Within r2SCAN on HSE06 geometries, Mn on Ga's site next to interstitial Li in wurtzite GaN in P63mc (charge 0, spin 5/2, about Cs symmetry, nucleus: Ga with 4 N at 1.91 to 1.97 Å, 3.04 Å from the atom with the most spin) (remark: the sign means little, as η is near 1) is found to have a CQ(⁶⁹Ga) of -6.04 MHz.
Re at the Ga position in monoclinic gallium oxide (charge +2, spin 1, on the Ga site with 6 O at a mean 2.00 Å, about C1 symmetry, nucleus: Ga with 6 O at 1.90 to 2.19 Å, 3.18 Å from the atom with the most spin) was studied in r2SCAN on HSE06 geometries, where its CQ(⁶⁹Ga) equals 13.0 MHz and its N↑ − N↓ in the atom's Voronoi cell equals 0.009 electrons.